Computed values

beta-tin silicon in #141, neutral hydrogen interstitial defect, 32-atom supercell / r2SCAN / density of states within about 0.4 eV of the Fermi level: 0.356 states/eV per atom
barium iron niobate in #38, neutral oxygen-site vacancy (next to 1 Nb), 30-atom supercell / r2SCAN+rVV10 (remark: not the ground state) / density of states within about 0.4 eV of the Fermi level: 0.182 states/eV per atom / spin polarisation near the Fermi level: -55.53 % / net spin moment of the cell: 11.91 μB / largest spin moment on one atom: 3.587 μB
W2CoAl5 in P4/mmm, Ga substituting for Al (next to 8 Al and 4 W), 1 in 20 / LDA / density of states within about 0.4 eV of the Fermi level: 0.531 states/eV per atom / spin polarisation near the Fermi level: -36.00 % / net spin moment of the cell: 6.193 μB / largest spin moment on one atom: 1.159 μB
NbW3S4Se4 in #156, neutral tungsten-site vacancy (site 3 of 3), 36-atom supercell / GFN1-xTB (tight binding) / density of states within about 0.4 eV of the Fermi level: 0.507 states/eV per atom